First-principles data

crystal, space group, method, result
CaSr4B3N6, "Im-3m, no. 229", DFT (r2SCAN), "plasma energy 1.95 eV; v_F,rms 2.12 ×10⁵ m/s; ρ_0 × λ 31.0 ×10⁻¹⁶ Ω m²"
Pt2ZnSe3, "P-3m1, no. 164", hybrid DFT (HSE06), bandgap calculated with spin–orbit coupling (SOC) 0.00 eV